First-principles data

According to DFT (r2SCAN), L12 TaAl$_3$ has a calculated density of 6.946 g/cc, a mean nearest-neighbour distance of 2.808 Å, a cell length a of 3.971 Å and an average Ta-site bond length (12 nearest neighbors) of 2.808 Å. When TaAl3 (I4/mmm) is measured, the density is 7.02 g/cm³ (298 K).
According to HSEsol, HfRuIrAl (F$\bar{4}$3m) (+2% uniaxial strain along [111], other dimensions held) has a calculated band gap E$_g$ of 0.5 eV.
At the r²SCAN+SOC level, HfTiAu$_2$ (P4mm) shows an electronic DOS in a window of about ±0.2 eV centered on the Fermi energy of 0.492 states/eV per atom and an average electron speed at the Fermi level of 4.490 10⁵ m/s.
At the DFT (r2SCAN) level, Rb$_2$CdO$_2$ (I4/mmm) shows a hole effective mass (harmonic mean over directions) of 2.105 mₑ.